Formula & Space group & Method & Density [g/cm^3] & Mean distance to the closest neighbouring atom [Å] & Cell parameter a [Å] & ⟨d⟩ from the In site to its 12 NNs [Å] \\
\hline
Ti3In & Pm-3n & DFT (PBEsol) & 6.173 & 2.667 & 5.180 & 2.896 \\